Relaxed structures from a DFT study of an ordered monolayer of the amine C18H39N (R-NH2 → RNH2*, R = octadecyl) on bare rutile TiO2(110)

They can include metastable forms, forms that only their symmetry keeps from distorting, and reference structures, such as a clean host or a free molecule. Many lattices were held, and may come from another functional. Learned potentials proposed many of the starting structures, and made any amorphous part.

A slab (36 C, 82 H, 2 N, 26 O and 12 Ti atoms), relaxed in rev-vdW-DF2 with the first 18 atoms held:
158
Lattice="4.7614 3.4867 0 -3.8299 5.23 0 0 0 54" pbc="T T F"
H -3.136 5.734 1
H -0.756 7.477 1
H -0.01 4.998 1.433
H 2.371 6.741 1.433
O -1.346 6.812 1.391
O 1.035 8.555 1.391
O -1.915 2.615 2.001
O 0.466 4.358 2.001
Ti 0 0 3.27
Ti 2.381 1.743 3.27
O 0.441 1.895 3.27
Ti -0.725 3.487 3.27
O 2.821 3.639 3.27
O -1.89 5.078 3.27
Ti 1.656 5.23 3.27
O 0.491 6.821 3.27
O -1.915 2.615 4.538
O 0.466 4.358 4.538
O 0.008 0.011 5.325
O 2.388 1.752 5.313
Ti 1.217 0.896 6.515
Ti 3.563 2.614 6.513
O 0.905 6.265 6.544
O 0.037 2.454 6.591
O 2.425 4.203 6.585
O -1.47 4.527 6.551
Ti -1.916 2.632 6.659
Ti 0.471 4.367 6.679
O -3.795 5.196 7.858
O -1.43 6.97 7.898
O -1.947 2.675 8.552
O 0.453 4.407 8.558
Ti 0.006 0.013 9.644
Ti 2.377 1.757 9.843
O 0.426 1.88 9.885
O 2.876 3.666 9.928
Ti -0.715 3.513 10.012
Ti 1.681 5.264 9.97
O -1.922 5.129 10.058
O 0.479 6.883 10.058
O -1.883 2.61 11.12
O 0.513 4.341 11.122
N 2.137 2.06 12.069
H 1.827 3.045 12.065
H 0.236 1.169 12.268
H -0.761 7.228 12.537
H 0.534 5.534 12.735
H 1.674 6.663 12.707
C 1.164 1.273 12.86
H -2.242 5.495 13.008
N 0.884 6.336 13.279
H 0.369 2.914 14.016
C 0.807 1.914 14.208
H 2.145 5.013 14.417
C 1.415 5.843 14.555
H 0.003 1.31 14.669
H 2.778 2.659 14.722
H -1.807 3.849 14.789
H 0.577 5.425 15.145
C 1.988 2.029 15.173
H -1.386 6.258 15.294
C 2.078 6.956 15.353
H 1.37 7.8 15.441
H 1.134 3.561 16.451
H -1.498 2.201 16.65
C 1.635 2.58 16.555
C 2.517 6.5 16.741
H 0.9 1.911 17.045
H 3.588 3.413 16.961
H -0.787 4.576 17.091
H 1.648 6.058 17.267
C 2.866 2.73 17.453
H -0.45 6.983 17.53
C -1.671 4.139 17.596
H -2.415 4.955 17.671
H 2.049 4.228 18.785
H -0.522 2.879 18.926
C 2.566 3.252 18.858
C -1.279 3.683 18.999
H -0.237 0.608 19.23
H 1.854 2.566 19.359
H 0.137 5.271 19.384
H -2.161 3.227 19.491
C 3.815 3.405 19.729
H 0.505 7.66 19.797
C -0.742 4.81 19.876
H -1.503 5.611 19.95
C 3.518 3.92 21.138
H 3 4.896 21.07
H 0.412 3.552 21.201
C -0.353 4.348 21.277
H 0.712 1.277 21.527
H 2.805 3.231 21.633
H 1.05 5.944 21.676
H -1.233 3.881 21.764
C 0 0.583 22.016
H -3.309 4.839 22.083
C 0.173 5.473 22.165
H -0.594 6.267 22.245
C -0.31 1.089 23.426
H -0.83 2.064 23.358
H 1.334 4.209 23.481
C 0.567 5.004 23.563
H 1.641 1.935 23.833
H 3.736 3.883 23.912
H -0.309 4.531 24.049
H 1.97 6.598 23.969
C 0.926 1.238 24.314
H -2.381 5.494 24.381
C 1.093 6.125 24.455
H 0.326 6.919 24.538
C 0.607 1.738 25.723
H 0.084 2.711 25.656
H 2.255 4.859 25.769
C 1.487 5.652 25.853
H 2.556 2.585 26.134
H -0.107 1.041 26.204
H -1.873 3.759 26.266
H 0.61 5.177 26.337
C 1.841 1.888 26.615
H -1.466 6.145 26.683
C 2.01 6.772 26.748
H 1.242 7.565 26.83
C 1.52 2.39 28.023
H 0.997 3.363 27.956
H 3.167 5.506 28.066
C 2.398 6.298 28.147
H 3.468 3.237 28.428
H 0.806 1.693 28.505
H -0.963 4.402 28.579
H 1.52 5.82 28.626
C 2.756 2.539 28.911
C -1.848 3.93 29.05
H -0.55 6.796 28.974
H -2.615 4.724 29.122
C 2.447 3.037 30.323
H 1.923 4.011 30.264
H -0.696 2.671 30.377
C -1.479 3.45 30.452
H 4.4 3.876 30.699
H 1.739 2.339 30.812
H -0.118 5.063 30.919
H 2.402 6.44 30.908
C 3.694 3.183 31.195
H 0.382 7.438 31.246
C -0.996 4.565 31.377
H -1.78 5.343 31.457
C 3.395 3.681 32.607
H 2.917 4.673 32.583
H 0.152 3.293 32.694
C -0.623 4.078 32.778
H 2.711 2.995 33.133
H -1.503 3.59 33.238
H 4.313 3.767 33.211
H 0.743 5.714 33.247
C -0.128 5.2 33.688
H -0.913 5.957 33.844
H 0.174 4.821 34.677

A slab (36 C, 82 H, 2 N, 26 O and 12 Ti atoms), relaxed in rev-vdW-DF2 with the first 18 atoms held:
158
Lattice="4.7614 3.4867 0 -3.8299 5.23 0 0 0 54" pbc="T T F"
H -3.136 5.734 1
H -0.756 7.477 1
H -0.01 4.998 1.433
H 2.371 6.741 1.433
O -1.346 6.812 1.391
O 1.035 8.555 1.391
O -1.915 2.615 2.001
O 0.466 4.358 2.001
Ti 0 0 3.27
Ti 2.381 1.743 3.27
O 0.441 1.895 3.27
Ti -0.725 3.487 3.27
O 2.821 3.639 3.27
O -1.89 5.078 3.27
Ti 1.656 5.23 3.27
O 0.491 6.821 3.27
O -1.915 2.615 4.538
O 0.466 4.358 4.538
O 0.011 0.008 5.315
O 2.39 1.751 5.327
Ti -2.641 6.098 6.511
O 0.91 6.267 6.547
Ti -0.224 7.867 6.52
O 0.044 2.458 6.591
O 2.416 4.195 6.587
O -1.477 4.519 6.554
Ti -1.912 2.62 6.681
Ti 0.467 4.366 6.663
O -3.816 5.222 7.899
O -1.411 6.944 7.861
O 0.437 4.416 8.556
O 2.817 6.134 8.563
Ti 2.385 1.756 9.648
Ti 0.005 0.02 9.844
O 0.48 1.919 9.893
O 2.801 3.609 9.942
Ti -0.727 3.504 10.019
Ti 1.642 5.235 9.976
O -1.91 5.136 10.054
O 0.456 6.865 10.061
O 0.479 4.34 11.126
O 2.867 6.072 11.131
N -0.196 0.368 12.069
H 3.775 4.52 12.055
H 1.415 1.726 12.277
H 0.437 8.202 12.54
H 0.299 5.635 12.748
H 1.686 6.443 12.744
C 0.902 0.947 12.873
H -2.195 5.374 13.064
N 0.82 6.334 13.292
H -0.113 2.513 13.971
C 0.434 1.576 14.193
H 1.844 4.888 14.522
C 1.17 5.771 14.602
H -0.288 0.893 14.682
H 2.328 2.529 14.657
H -2.018 3.705 14.993
C 1.604 1.845 15.143
H 0.246 5.409 15.089
H -1.682 6.125 15.295
C 1.819 6.826 15.485
H 1.136 7.693 15.547
H 0.703 3.37 16.405
C 1.214 2.395 16.518
H 2.877 5.505 16.838
C 2.148 6.336 16.89
H 0.477 1.713 16.988
H 3.147 3.25 16.991
H -1.153 4.385 17.319
H 1.234 5.914 17.354
C 2.42 2.549 17.45
H -0.886 6.806 17.522
C -2.064 3.957 17.783
H -2.799 4.784 17.831
H 1.547 4.002 18.802
C 2.077 3.033 18.862
H -0.993 2.671 19.148
C -1.736 3.489 19.196
H 1.365 2.323 19.327
H 4.016 3.892 19.302
H -0.307 5.053 19.623
H 2.117 6.537 19.657
C 3.304 3.181 19.767
H 0.006 7.442 19.822
C -1.206 4.604 20.092
H -1.956 5.415 20.153
H 2.44 4.623 21.134
C 2.976 3.655 21.185
H -0.105 3.315 21.431
C -0.854 4.127 21.498
H 0.152 1.034 21.616
H 2.269 2.941 21.654
H 0.574 5.691 21.926
H -1.751 3.675 21.966
C 4.206 3.806 22.084
H 0.911 8.068 22.135
C -0.319 5.234 22.399
H -1.071 6.043 22.476
C 3.881 4.277 23.503
H 3.348 5.246 23.455
H 0.8 3.937 23.717
C 0.047 4.745 23.798
H 1.058 1.654 23.937
H 3.174 3.563 23.971
H 1.473 6.309 24.235
H -0.845 4.284 24.268
C 0.351 0.936 24.401
H -2.943 5.198 24.447
C 0.582 5.847 24.707
H -0.172 6.654 24.79
C 0.024 1.399 25.822
H -0.512 2.368 25.778
H 1.708 4.547 26.016
C 0.952 5.351 26.102
H 1.959 2.265 26.262
H 4.079 4.168 26.285
H -2.39 3.432 26.551
H 0.063 4.883 26.571
C 1.253 1.543 26.721
H -2.04 5.806 26.763
C 1.483 6.45 27.019
H 0.725 7.252 27.108
C 0.923 1.998 28.144
H 0.386 2.966 28.105
H 2.619 5.15 28.319
C 1.852 5.943 28.41
H 0.218 1.276 28.601
H 2.85 2.873 28.594
H -1.508 4.032 28.898
H 0.966 5.457 28.868
C 2.152 2.137 29.042
H -1.132 6.404 29.064
C -2.4 3.55 29.346
H -3.166 4.344 29.432
C 1.827 2.561 30.475
H 1.277 3.522 30.462
H -1.256 2.259 30.648
C -2.048 3.027 30.737
H 1.137 1.821 30.929
H 3.754 3.437 30.904
H 1.832 5.992 31.162
H -0.718 4.643 31.282
C 3.067 2.698 31.359
H -0.216 6.967 31.363
C -1.592 4.112 31.71
H -2.391 4.873 31.814
C 2.749 3.112 32.794
H 2.24 4.09 32.821
H -0.428 2.81 32.98
C -1.224 3.57 33.091
H 2.087 2.378 33.282
H 3.663 3.194 33.406
H -2.096 3.039 33.517
H 0.094 5.218 33.656
C -0.767 4.659 34.061
H -1.574 5.387 34.246
H -0.467 4.239 35.033

A slab (36 C, 82 H, 2 N, 26 O and 12 Ti atoms), relaxed in rev-vdW-DF2 with the first 18 atoms held:
158
Lattice="4.7614 3.4867 0 -3.8299 5.23 0 0 0 54" pbc="T T F"
H -3.136 5.734 1
H -0.756 7.477 1
H -0.01 4.998 1.433
H 2.371 6.741 1.433
O -1.346 6.812 1.391
O 1.035 8.555 1.391
O -1.915 2.615 2.001
O 0.466 4.358 2.001
Ti 0 0 3.27
Ti 2.381 1.743 3.27
O 0.441 1.895 3.27
Ti -0.725 3.487 3.27
O 2.821 3.639 3.27
O -1.89 5.078 3.27
Ti 1.656 5.23 3.27
O 0.491 6.821 3.27
O -1.915 2.615 4.538
O 0.466 4.358 4.538
O -3.8 5.211 5.31
O -1.42 6.954 5.322
O 2.434 4.183 6.549
Ti -2.622 6.074 6.502
Ti -0.209 7.842 6.512
O 0.049 2.437 6.554
O -1.461 4.507 6.597
O 0.916 6.248 6.595
Ti -1.891 2.595 6.69
Ti 0.493 4.334 6.681
O 2.383 1.761 7.85
O -3.818 5.226 7.889
O 0.516 4.305 8.569
O 2.885 6.047 8.574
Ti -1.423 6.944 9.637
Ti -3.818 5.225 9.816
O -1.85 5.088 9.896
O 0.503 1.849 10.029
Ti -0.696 3.471 10.029
O 2.854 3.572 10.035
Ti 1.68 5.208 10.01
O 0.468 6.797 9.952
O -1.92 2.629 11.147
O 0.48 4.349 11.157
N -3.582 4.993 12.032
H -1.831 6.162 12.111
H 1.548 7.516 12.063
H 4.058 3.292 12.477
H 1.704 3.586 12.623
C -2.677 5.888 12.769
H 0.59 1.581 12.991
N 2.41 3.602 13.372
H 1.742 5.566 13.561
H -1.61 4.307 13.753
H 2.291 2.752 13.93
C -2.077 5.271 14.034
C 2.168 4.787 14.213
H -1.24 5.912 14.376
H 3.135 5.182 14.585
H 0.866 7.911 14.865
H 0.33 4.016 15.031
C -3.056 5.069 15.192
C 1.247 4.509 15.404
H 0.321 0.813 15.464
H 0.924 5.466 15.856
H 2.265 2.695 16.057
H -1.929 3.488 16.134
C -2.389 4.452 16.422
C 1.897 3.648 16.488
H -1.548 5.097 16.745
H 2.796 4.169 16.871
H 0.09 2.754 17.274
H 0.544 7.138 17.266
C 1.431 7.708 17.605
C 0.958 3.329 17.651
H -3.718 5.193 17.967
H 0.541 4.275 18.051
H 2.029 1.6 18.393
H 2.499 5.998 18.38
C 1.627 2.556 18.785
C 2.097 6.958 18.759
H 2.506 3.125 19.147
H -1.785 4.044 19.112
H -0.188 1.703 19.598
H 0.279 6.119 19.578
C 1.165 6.678 19.937
C 0.693 2.269 19.958
H 0.295 3.226 20.35
H 0.776 7.636 20.335
H 2.219 4.935 20.667
H -2.076 5.769 20.705
C 1.36 1.498 21.095
C 1.83 5.893 21.068
H -2.044 2.962 21.43
H 2.244 2.062 21.452
H -0.461 0.664 21.913
H 0.01 5.05 21.881
C 0.898 5.604 22.244
C 0.428 1.218 22.272
H 0.511 6.561 22.647
H 0.041 2.178 22.669
H 1.947 3.856 22.968
H -2.351 4.706 23.004
C 1.561 4.813 23.371
C -2.74 5.664 23.403
H 2.449 5.365 23.734
H -1.853 6.219 23.764
H 4.028 3.084 24.212
H -0.26 3.971 24.183
C 0.627 4.525 24.546
C 0.154 0.15 24.576
H 0.24 5.482 24.949
H -0.232 1.108 24.976
H 1.682 2.78 25.27
H -2.628 3.633 25.305
C 1.291 3.735 25.673
C -3.017 4.59 25.706
H 2.176 4.291 26.038
H -2.131 5.144 26.073
H -0.528 2.885 26.482
H -0.081 7.235 26.508
C 0.357 3.443 26.846
C 0.804 7.79 26.876
H -0.036 4.398 27.248
H 4.244 3.516 27.275
H 1.412 1.7 27.575
H 1.855 6.046 27.606
C 1.02 2.656 27.975
C 1.462 7.002 28.007
H 1.904 3.213 28.34
H -2.415 4.072 28.373
H -0.804 1.814 28.777
H -0.357 6.149 28.817
C 0.08 2.369 29.145
C 0.526 6.71 29.18
H -0.312 3.327 29.539
H 0.132 7.665 29.58
H 1.596 4.975 29.9
H -2.713 5.853 29.9
C 0.727 1.585 30.286
C 1.201 5.927 30.306
H 1.61 2.138 30.66
H 2.085 6.491 30.659
H 3.658 4.234 31.067
H -0.599 5.06 31.144
C -0.235 1.318 31.444
C 0.286 5.628 31.493
H -0.644 2.281 31.8
H -0.111 6.578 31.9
H 1.373 3.9 32.209
H -3.019 4.83 32.289
C 0.403 0.573 32.612
C 0.977 4.85 32.615
H 1.236 1.15 33.046
H 1.858 5.421 32.962
H 4.436 3.867 33.417
H -0.823 3.973 33.488
C 0.058 4.559 33.8
H -0.313 5.492 34.253
H 0.578 3.989 34.585

A slab (36 C, 84 H, 2 N, 39 O and 18 Ti atoms), relaxed in rev-vdW-DF2 with the first 27 atoms held:
179
Lattice="-8.5913 1.7433 0 1.4492 -6.9734 0 0 0 54" pbc="T T F"
H -6.449 -4.726 1
H -4.068 -2.983 1
H -1.687 -1.239 1
H -3.322 -5.462 1.433
H -0.941 -3.719 1.433
O -4.658 -3.648 1.391
O -2.277 -1.905 1.391
H -7.152 -0.232 1.433
O -8.488 1.582 1.391
O -0.466 -4.358 2.001
O -6.676 -0.872 2.001
O -4.296 0.872 2.001
O -5.202 -5.382 3.27
Ti -1.656 -5.23 3.27
O -2.821 -3.639 3.27
Ti -4.761 -3.487 3.27
Ti 0.725 -3.487 3.27
O -6.701 -3.335 3.27
O -0.441 -1.895 3.27
Ti -2.381 -1.743 3.27
O -4.321 -1.591 3.27
Ti -5.486 0 3.27
Ti 0 0 3.27
O -1.94 0.152 3.27
O -0.466 -4.358 4.538
O -6.676 -0.872 4.538
O -4.296 0.872 4.538
O -4.752 -3.484 5.304
O -2.35 -1.722 5.326
O -0.014 -0.015 5.328
Ti -5.964 -4.374 6.461
Ti -3.536 -2.583 6.465
O -0.888 -6.26 6.602
O -2.402 -4.194 6.551
O -7.101 -2.779 6.581
O -0.025 -2.455 6.572
O -4.723 -1.035 6.585
Ti -1.182 -0.865 6.616
O -6.236 1.031 6.55
Ti -2.847 -6.087 6.676
Ti -0.462 -4.351 6.681
Ti -6.674 -0.871 6.678
O -4.74 -3.515 7.818
O -2.376 -1.763 7.897
O -8.554 1.735 7.914
O -2.858 -6.054 8.557
O -0.475 -4.319 8.576
O -6.713 -0.835 8.565
Ti -4.77 -3.476 9.59
Ti -2.418 -1.747 9.808
O -4.354 -1.613 9.847
Ti 0 -0.015 9.813
O -1.912 0.157 9.925
O -5.188 -5.322 10.007
Ti -1.646 -5.206 10.001
O -2.868 -3.605 10.024
O -6.65 -3.329 9.97
Ti -7.85 -1.738 10.023
Ti -5.496 0.031 9.994
O -0.48 -1.86 10.069
O -6.658 -0.858 11.135
O -4.255 0.836 11.133
O -0.438 -4.386 11.153
N -2.783 -1.451 12.013
H -2.997 -0.44 11.951
N -7.027 -4.966 12.137
H -6.141 -4.458 12.224
H 0.823 -6.016 12.314
H -3.644 -4.184 12.346
H -4.811 -1.948 12.27
H -0.063 -1.8 12.542
H -1.894 -1.565 12.502
C -3.862 -2.061 12.823
C 0.097 -0.868 13.11
H -1.439 -3.64 13.238
C -3.606 -3.507 13.218
H -6.348 0.689 13.229
H -3.974 -1.465 13.747
H -2.381 -5.88 13.818
H -0.742 -0.726 13.816
H -4.436 -3.795 13.89
C -2.281 -3.734 13.949
H -7.323 -1.457 13.915
C -7.215 0.688 13.914
H -5.636 -5.449 14.627
H -0.069 -5.374 14.644
C -2.223 -5.114 14.602
H -2.146 -2.956 14.73
C -7.265 -0.645 14.666
H -5.138 -0.725 15.007
H -3.071 -5.215 15.307
H 0.393 -2.449 15.259
C -0.923 -5.396 15.352
H -6.192 -3.036 15.391
H -2.577 -0.578 15.379
C -6.066 -0.886 15.58
H -0.73 -4.578 16.074
C -2.4 0.246 16.1
C -6.049 -2.286 16.196
H -0.257 -0.054 16.221
H -3.903 -2.561 16.261
H -6.047 -0.127 16.386
H -3.272 0.234 16.783
H -4.99 -4.761 16.892
H -6.919 -2.404 16.87
H -1.388 -2.2 16.932
C -1.133 -0.052 16.899
C -4.762 -2.609 16.957
H 0.498 -6.202 17.618
C -4.783 -3.975 17.645
H -2.642 -4.309 17.662
H -4.576 -1.822 17.715
C -1.197 -1.379 17.652
H -7.652 0.068 17.759
H -2.069 -1.373 18.335
C -3.485 -4.31 18.381
H -5.629 -4.013 18.357
H -0.189 -3.838 18.434
C 0.071 -1.691 18.444
H -5.19 0.513 18.392
C -3.527 -5.65 19.116
H -3.258 -3.503 19.107
H -1.387 -5.984 19.16
C 0.025 -3.035 19.168
H -6.427 -1.611 19.204
H -8.336 0.86 19.178
H -4.377 -5.652 19.826
C -2.237 -5.977 19.87
H 1.056 -5.514 19.902
H -0.826 -3.045 19.877
C -7.275 -1.622 19.915
H -3.95 -1.153 19.898
H -2.018 -5.164 20.59
C -7.317 -2.969 20.635
H -7.06 -0.82 20.649
C -3.736 -0.338 20.617
H -5.176 -3.294 20.67
H -1.596 -0.669 20.676
H 0.427 -4.722 21.347
H -4.59 -0.331 21.322
C -6.025 -3.302 21.38
H -2.708 -2.809 21.408
C -2.45 -0.661 21.38
H -7.722 1.521 21.373
C -6.069 -4.647 22.105
H -5.808 -2.499 22.112
C -2.505 -1.993 22.129
H -2.237 0.156 22.097
H -3.929 -4.957 22.163
H -0.364 -2.309 22.22
H -6.926 -4.657 22.806
H -3.366 -1.987 22.824
C -4.784 -4.966 22.867
H -1.506 -4.461 22.896
C -1.229 -2.317 22.91
H -6.465 -0.147 22.884
H -4.579 -4.156 23.593
C -1.29 -3.663 23.634
H -1.035 -1.512 23.646
H -4.125 0.389 23.643
C -6.265 0.669 23.606
H -7.743 -2.255 23.699
H -0.281 -6.16 24.332
H -2.148 -3.662 24.333
H -7.115 0.658 24.315
C -0.012 -4.016 24.396
H -5.175 -1.798 24.421
C -4.968 0.374 24.358
H -3.321 -5.777 25.07
C -0.07 -5.38 25.088
H 0.196 -3.232 25.15
C -4.982 -0.956 25.108
H -6.507 -3.985 25.165
H -4.019 -1.148 25.61
H -0.927 -5.4 25.786
C -7.379 -3.987 25.841
H -5.772 -0.973 25.876
H 1.15 -6.728 26.305
H -7.176 -3.257 26.641

A slab (36 C, 84 H, 2 N, 39 O and 18 Ti atoms), relaxed in rev-vdW-DF2 with the first 27 atoms held:
179
Lattice="-8.5913 1.7433 0 1.4492 -6.9734 0 0 0 54" pbc="T T F"
H -6.449 -4.726 1
H -4.068 -2.983 1
H -1.687 -1.239 1
H -3.322 -5.462 1.433
H -0.941 -3.719 1.433
O -4.658 -3.648 1.391
O -2.277 -1.905 1.391
H -7.152 -0.232 1.433
O -8.488 1.582 1.391
O -0.466 -4.358 2.001
O -6.676 -0.872 2.001
O -4.296 0.872 2.001
O -5.202 -5.382 3.27
Ti -1.656 -5.23 3.27
O -2.821 -3.639 3.27
Ti -4.761 -3.487 3.27
Ti 0.725 -3.487 3.27
O -6.701 -3.335 3.27
O -0.441 -1.895 3.27
Ti -2.381 -1.743 3.27
O -4.321 -1.591 3.27
Ti -5.486 0 3.27
Ti 0 0 3.27
O -1.94 0.152 3.27
O -0.466 -4.358 4.538
O -6.676 -0.872 4.538
O -4.296 0.872 4.538
O -4.704 -3.497 5.325
O -2.37 -1.79 5.328
O -8.557 1.71 5.301
O -0.878 -6.284 6.532
Ti -5.893 -4.363 6.457
O -7.086 -2.797 6.528
Ti -1.183 -0.918 6.464
O -2.39 -4.218 6.613
Ti -3.537 -2.638 6.618
O -0.008 -2.471 6.598
O -4.705 -1.054 6.554
O -6.223 1.013 6.595
Ti -0.435 -4.39 6.674
Ti -6.645 -0.901 6.667
Ti -4.266 0.844 6.682
O 1.443 -6.949 7.811
O -4.764 -3.498 7.905
O -2.36 -1.734 7.91
O -0.411 -4.425 8.561
O -6.6 -0.962 8.557
O -4.235 0.803 8.566
Ti -8.567 1.709 9.581
Ti -4.738 -3.539 9.807
Ti -2.339 -1.778 9.821
O -5.218 -5.44 9.862
O -2.796 -3.655 9.939
O -0.375 -1.888 9.874
Ti -1.605 -5.266 10.008
O -6.664 -3.427 10.036
Ti -7.811 -1.778 9.994
Ti -5.451 -0.039 9.999
O -1.871 0.099 10.017
O -4.26 -1.67 10.082
O -2.849 -6.083 11.134
O -0.451 -4.341 11.14
O -6.661 -0.879 11.129
H -1.135 -2.616 12.03
H -3.897 -4.583 12.142
N -4.757 -4.017 12.056
N -1.905 -1.93 12.098
H -5.521 -4.69 12.177
H -1.175 0.057 12.268
H -2.668 -2.426 12.565
H -4.641 -1.984 12.556
H -7.017 -2.786 12.895
C -1.534 -0.749 12.932
H -3.592 -0.173 12.989
C -4.867 -2.935 13.061
H -0.711 -1.013 13.623
H -0.923 -5.108 13.656
C -6.248 -2.797 13.688
C -2.756 -0.259 13.704
H -6.106 -0.661 13.751
H -4.124 -3.089 13.867
C -1.159 -5.885 14.409
H -3.29 -5.517 14.432
H -6.458 -3.66 14.352
H 0.15 -2.974 14.497
C -6.294 -1.482 14.469
H -3.037 -1.028 14.451
H -0.311 -5.906 15.121
C -2.449 -5.523 15.155
H -2.202 -3.37 15.193
H -5.457 -1.458 15.195
C -7.595 -1.201 15.211
H -7.364 0.949 15.177
C -2.413 -4.192 15.906
H -7.794 -2.003 15.949
C -7.557 0.151 15.924
H -4.139 0.641 15.874
H -4.564 -3.911 15.966
H -1.103 -1.261 16.02
H -1.564 -4.191 16.616
H -6.688 0.173 16.61
H -7.091 -4.344 16.701
C -3.707 -3.891 16.667
H -3.482 -1.737 16.681
C -0.234 -1.26 16.705
C 1.284 -6.892 17.432
H -3.9 -4.706 17.392
C -3.686 -2.551 17.405
H -0.433 -2.064 17.44
H -5.831 -2.246 17.451
H -2.3 0.426 17.489
H -6.449 -5.153 18.132
H -2.836 -2.537 18.115
C 0.003 -6.553 18.194
H 0.284 -4.408 18.208
C -4.98 -2.237 18.159
H -4.728 -0.087 18.163
C 0.061 -5.217 18.932
H -5.187 -3.046 18.887
C -4.942 -0.894 18.891
H -7.083 -0.564 18.935
H -1.664 -0.389 18.919
H -2.077 -4.88 18.972
H 0.911 -5.224 19.641
H -4.092 -0.887 19.601
C -6.232 -0.564 19.644
H -4.517 -5.389 19.652
C -1.227 -4.884 19.683
H -0.954 -2.737 19.697
H -1.449 -5.694 20.406
C -1.176 -3.547 20.421
H -6.449 -1.372 20.371
C -6.183 0.776 20.379
H -8.324 1.108 20.432
H -3.316 -3.215 20.464
H -5.768 -3.715 21.14
H -0.327 -3.552 21.131
H -5.331 0.776 21.086
C -7.469 1.108 21.136
C -2.465 -3.216 21.172
H -2.207 -1.068 21.179
C -5.967 -4.525 21.87
H -2.682 -4.025 21.897
C -2.413 -1.877 21.907
H -7.682 0.301 21.864
H 0.483 -5.951 21.96
H -4.554 -1.56 21.981
H -5.103 -4.519 22.562
H -6.993 -2.05 22.639
H -1.554 -1.875 22.605
C -7.243 -4.199 22.65
C -3.693 -1.55 22.677
H -3.437 0.597 22.663
H 1.152 -6.748 23.385
C -7.185 -2.855 23.376
H -3.894 -2.355 23.412
C -3.638 -0.205 23.401
H -0.735 -4.284 23.481
H -5.779 0.105 23.485
H -3.21 -4.7 24.115
H -6.316 -2.845 24.061
H 0.401 -2.124 24.121
H -2.775 -0.196 24.094
C 0.137 -4.267 24.163
C -4.913 0.13 24.174
C -3.41 -5.483 24.871
H -0.049 -5.064 24.91
C 0.201 -2.913 24.871
H -5.104 -0.66 24.926
H -5.565 -5.137 24.971
H -1.95 -2.551 24.988
H -2.546 -5.461 25.559
C -4.686 -5.137 25.638
C -1.067 -2.567 25.65
H -7.522 -1.159 25.555
H -4.618 -4.141 26.104
H -0.988 -1.578 26.129
H -1.262 -3.309 26.442
H -6.329 1.104 26.438
